First-principles data

When a (11$\bar{2}$0) slab of Cd$_2$Zn$_3$S$_5$ (R3m, rhombohedral) (7.9 Å film) is calculated with rev-vdW-DF2, the valence band maximum below the vacuum level is 6.3 eV.
When an atomically thin sheet of Hf$_2$ZrSe$_2$S$_4$ is calculated with r2SCAN, the valence band maximum below the vacuum level is 6.2 eV.
We ran r2SCAN on a (010) slab of Al$_4$As$_3$Sb (Cm, monoclinic) (10.3 Å film) and found that its valence band maximum below the vacuum level is 5.4 eV.
We ran PBE+D3 on an atomically thin sheet of In$_2$GaSe$_2$S (remark: doubtful) and found that its valence band maximum below the vacuum level is 5.7 eV.
When a sheet of Bi4Sb2Te3S6 is calculated with r2SCAN, the valence band maximum below the vacuum level is 5.7 eV.
We ran PBE on a (010) slab of ScInAlN$_3$ (Imm2, orthorhombic) (8.9 Å film) and found that its valence band maximum below the vacuum level is 4.3 eV.
We ran revPBE+D3(BJ) on a (11$\bar{2}$0) slab of wurtzite CdTe (6.9 Å film) and found that its valence band maximum below the vacuum level is 5.4 eV. Experimentally, CdTe (F-43m) has an ionisation energy of 5.78 eV.
We ran PBEsol+D3(BJ) on an atomically thin sheet of Ga$_2$SeS (R3m, rhombohedral) (3 layers) (remark: doubtful) and found that its valence band maximum below the vacuum level is 5.2 eV.
We ran HSE06@PBE on the (001) surface of Ge2Si3 (C2/m) (16.1 Å film, hydrogen-capped) and found that its valence band maximum below the vacuum level is 5.0 eV.
When the (11-20) surface of KBiS2 (R-3m) (10.2 Å film) is calculated with PBE0@PBE, the valence band maximum below the vacuum level is 5.1 eV.
When a (0001) slab of ilmenite-type ZnTiO$_3$ (R$\bar{3}$, rhombohedral) (4.6 Å film) is calculated with WC, the valence band maximum below the vacuum level is 6.0 eV.
We ran r2SCAN on the (100) surface of RbO (Immm) (4.2 Å film) and found that its valence band maximum below the vacuum level is 2.0 eV.
When the (010) surface of GeSi2N4 (P21/m) (7.5 Å film) is calculated with LAK, the valence band maximum below the vacuum level is 6.1 eV.
We ran PBE on an atomically thin sheet of SnSSe (remark: doubtful) and found that its valence band maximum below the vacuum level is 6.1 eV.
We ran PBE+D3 on a (100) slab of Li$_2$GeO$_3$ (Cmc2$_1$, orthorhombic) (9.6 Å film) and found that its valence band maximum below the vacuum level is 6.3 eV.
When a (110) slab of Sc$_3$InAlN$_5$ (I4mm, tetragonal) (6.6 Å film) is calculated with LDA, the valence band maximum below the vacuum level is 4.1 eV.
We ran PBE on a (11$\bar{2}$0) slab of GaInPSb (R3m, rhombohedral) (8.5 Å film) and found that its valence band maximum below the vacuum level is 4.8 eV.
When a sheet of LiO4I (I41/a) (1 layer) is calculated with HSE06@PBE, the valence band maximum below the vacuum level is 9.8 eV.
When a (0001) slab of α-quartz GeO$_2$ (P3$_2$21, trigonal) (5.6 Å film) is calculated with PBE+D3(BJ), the valence band maximum below the vacuum level is 7.8 eV.
We ran LDA on a (11$\bar{2}$0) slab of Si$_5$CGe$_4$ (R3m, rhombohedral) (3.8 Å film) and found that its valence band maximum below the vacuum level is 5.1 eV.
We ran PBE+D3(BJ) on an atomically thin sheet of CdCl$_2$ (R$\bar{3}$m, rhombohedral) (2 layers) and found that its valence band maximum below the vacuum level is 8.0 eV.
We ran PBEsol on a (11$\bar{2}$0) slab of AlB$_4$As$_5$ (R3m, rhombohedral) (3.5 Å film) and found that its valence band maximum below the vacuum level is 5.5 eV.
When a (11$\bar{2}$0) slab of wurtzite InSb (9.2 Å film) is calculated with revTPSS, the valence band maximum below the vacuum level is 4.8 eV. Experiment gives InSb (F-43m) an ionisation energy of 4.77 eV (photothreshold).
When a (100) slab of TiSiO$_4$ (Pmn2$_1$, orthorhombic) (8.4 Å film) is calculated with r2SCAN, the valence band maximum below the vacuum level is 6.5 eV.
We ran PBE on the (111) surface of C (Fd-3m) (18.6 Å film, hydrogen-capped) and found that its valence band maximum below the vacuum level is 3.5 eV.
When the (11-20) surface of Al2PAs (P3m1) (9.8 Å film) is calculated with LDA, the valence band maximum below the vacuum level is 5.8 eV.
We ran HSE06@PBE on a (001) slab of Al$_4$GeO$_8$ (C2/m, monoclinic) (7.6 Å film) and found that its valence band maximum below the vacuum level is 7.9 eV.
When the (11-20) surface of InScZnO4 (R3m) (6.8 Å film) is calculated with PBEsol, the valence band maximum below the vacuum level is 5.5 eV.
We ran PBEsol on a nanosheet of ordered Mo₀.₅W₀.₅PBr (remark: doubtful) and found that its valence band maximum below the vacuum level is 3.4 eV.
We ran PBE+D3(BJ) on an atomically thin sheet of BiSbTe$_3$ (R3m, rhombohedral) (3 layers) (remark: doubtful) and found that its valence band maximum below the vacuum level is 4.8 eV.
When a (11$\bar{2}$0) slab of SnGe$_2$Se$_3$ (P3m1, trigonal) (6.0 Å film) is calculated with HSE06, the valence band maximum below the vacuum level is 4.8 eV.
When the (110) surface of ScGaAl2N4 (P4mm) (4.3 Å film) is calculated with PBE, the valence band maximum below the vacuum level is 4.2 eV.